{"compound": "Si2CO2", "space_group": "P3", "method": "r2SCAN+rVV10", "volumetric mass density [g/cm^3]": 2.42, "decomposition energy ΔEd (compound minus competing phases) [meV atom⁻¹]": 76, "atomization energy per atom [eV atom⁻¹]": 6.49}
{"compound": "Ti7B10C2", "space_group": "R-3m", "method": "r²SCAN", "computed VBM–CBM gap [eV]": 0.00}
{"compound": "La4GdO7", "space_group": "Cm", "method": "r²SCAN", "remark": "the magnetic order is undecided", "site magnetic moment (max.) [μB]": 6.88, "saturation magnetisation μ_0M_s [T]": 0.00, "lowest energy among non-FM spin configurations, referenced to FM [meV per magnetic atom]": -13}
{"compound": "Co4Ni4Pd", "space_group": "I4/mmm", "method": "r²SCAN", "site magnetic moment (max.) [μB]": 2.01, "saturation magnetisation μ_0M_s [T]": 1.24, "absolute value of the spin polarization at EF [%]": 68, "lowest energy among non-FM spin configurations, referenced to FM [meV per magnetic atom]": 87}
{"compound": "Sr5O3", "space_group": "I4/mmm", "method": "r²SCAN", "average volume per atom [Å^3/atom]": 24.3}
{"compound": "Cd3IrO6", "space_group": "P2/c", "method": "r²SCAN", "computed VBM–CBM gap [eV]": 0.56}
{"compound": "hexagonal perovskite BaNiO3", "method": "r²SCAN", "bulk modulus [GPa]": 99}
{"compound": "YVO4", "space_group": "I4_1/amd", "method": "an optimally tuned hybrid (PBE-based, with a spin-orbit correction)", "computed direct–fundamental bandgap difference (optimally tuned hybrid functional) [eV]": 0.00}
{"compound": "YSc4N5", "space_group": "P6_3/mmc", "method": "r²SCAN", "ΔHf [eV atom⁻¹]": -2.07}
{"compound": "Cu2Se3", "space_group": "P6_3/mmc", "method": "r2SCAN+rVV10", "average volume per atom [Å^3/atom]": 18.1}
{"compound": "CrAsS", "space_group": "Pmn2_1", "method": "r²SCAN", "ΔHf [eV atom⁻¹]": -0.59}
{"compound": "Ti5O8", "space_group": "P1", "method": "r2SCAN+U", "bulk modulus [GPa]": 133}
{"compound": "Zr6O2N", "space_group": "Pnnm", "method": "r²SCAN", "magnetic moment per atom [μB/atom]": 0.00}
{"compound": "V3PdAu2", "space_group": "C2/m", "method": "r²SCAN", "volumetric mass density [g/cm^3]": 11.73, "decomposition energy ΔEd (compound minus competing phases) [meV atom⁻¹]": 82, "atomization energy per atom [eV atom⁻¹]": 4.27, "DOS at EF [per eV per atom]": 0.86}
{"compound": "RbKAuBi", "space_group": "Ama2", "method": "HSE06 with spin-orbit coupling", "HSE06 band gap including spin-orbit coupling [eV]": 1.34, "spin splitting at the top of the valence band with the HSE06 hybrid functional [meV]": 77, "VBM k-linear spin-splitting strength (HSE06+SOC) [eV Å]": 0.96, "Rashba contribution to the spin texture at the valence band edge (HSE06) [%]": 70, "fraction of the valence-band-edge spin texture along a single axis (HSE06) [%]": 96, "HSE06 overall share of valence-band-edge spins along a single axis [%]": 58}
{"compound": "ordered Ba0.5Sr1.5TiTcO6", "space_group": "P4/mmm", "system": "(100) slab", "method": "r²SCAN", "remark": "may be polar", "surface formation energy [J m-2]": 1.74}
{"compound": "Co3Ni3Cu", "space_group": "P6/mmm", "method": "r²SCAN", "average volume per atom [Å^3/atom]": 11.1}
{"compound": "Bi2IrTe5", "space_group": "P2/m", "method": "r2SCAN+rVV10", "ΔHf [eV atom⁻¹]": -0.23}
{"compound": "KTc4O8", "space_group": "C2/m", "system": "double counting: following, bands: r2scan, kelvin: 600", "method": "r2SCAN+DMFT at 600 K, paramagnetic", "paramagnetic DMFT band gap [eV]": 0.0, "long-time μ_loc (DMFT) [μB]": 2.63, "instantaneous on-site magnetic moment m_inst (DMFT) [μB]": 2.86}
{"compound": "HfZrSn2O6", "space_group": "P21/m", "method": "r2SCAN+rVV10", "volumetric mass density [g/cm^3]": 6.83, "decomposition energy ΔEd (compound minus competing phases) [meV atom⁻¹]": 234, "atomization energy per atom [eV atom⁻¹]": 6.32}
{"compound": "Ca2TaTe4", "space_group": "Cm", "method": "r²SCAN", "remark": "the magnetic order is undecided", "site magnetic moment (max.) [μB]": 0.16, "saturation magnetisation μ_0M_s [T]": 0.00, "absolute value of the spin polarization at EF [%]": 6, "lowest energy among non-FM spin configurations, referenced to FM [meV per magnetic atom]": 1}
{"compound": "Cs2AgI", "space_group": "Fm-3m", "system": "(211) surface", "method": "r²SCAN", "surface formation energy [J m-2]": 0.15}
{"compound": "SrLa3Y3HfO12", "space_group": "P1", "system": "(010) surface", "method": "r²SCAN", "surface formation energy [J m-2]": 1.26}
{"compound": "MnCo2Ir", "space_group": "Pmmm", "method": "r²SCAN", "ΔHf [eV atom⁻¹]": -0.15}
{"compound": "NiBSb2", "space_group": "P-4m2", "method": "r2SCAN+rVV10", "average volume per atom [Å^3/atom]": 18.1}
{"compound": "VCu2Bi", "space_group": "Pm", "method": "r2SCAN+rVV10", "volumetric mass density [g/cm^3]": 9.45, "decomposition energy ΔEd (compound minus competing phases) [meV atom⁻¹]": 36, "atomization energy per atom [eV atom⁻¹]": 3.92, "DOS at EF [per eV per atom]": 0.36}
{"compound": "CuGe3", "space_group": "P6_3/mmc", "method": "r²SCAN", "ΔHf [eV atom⁻¹]": 0.28}
{"compound": "BiSb2S5", "space_group": "C2/m", "method": "r2SCAN+rVV10", "average volume per atom [Å^3/atom]": 25.1}
{"compound": "CuGa2RhS5", "space_group": "Cm", "method": "r2SCAN+rVV10", "ΔHf [eV atom⁻¹]": -0.71}
{"compound": "ZnFeO2", "space_group": "Pna2_1", "method": "r2SCAN+U", "volumetric mass density [g/cm^3]": 5.23, "decomposition energy ΔEd (compound minus competing phases) [meV atom⁻¹]": 49}
{"compound": "La5P3Te", "space_group": "R3m", "method": "HSE06", "magnetic moment per atom [μB/atom]": 0.00}
{"compound": "BiRuO4", "space_group": "P2_1/c", "method": "r²SCAN", "ΔHf [eV atom⁻¹]": -1.19}